Crystal, Space group, Method, Color coordinate L*, CIELAB a*, b* value, C*ab
ScCu5Ga7, No. 44, r2SCAN meta-GGA, 85, 0.00, -1, 1